DFT results

Compound & System & Functional & Remark & Energy change from the start of the path to s = 0.21 Å [meV per 4-atom cell] & Energy change from the start of the path to s = 0.5 Å [meV per 4-atom cell] & Energy change from the start of the path to s = 0.74 Å [meV per 4-atom cell] & Energy change from the start of the path to s = 1.09 Å [meV per 4-atom cell] & Energy change from the start of the path to s = 1.4 Å [meV per 4-atom cell] \\
\hline
single-layer GeSe with the SnS-type structure & at +4% biaxial strain, uniform polarization reversal at fixed lattice, s is the path length over all atoms & r2SCAN+rVV10 & not checked against measurements & 74.8 & 341.9 & 471.8 & 303.4 & 208.0 \\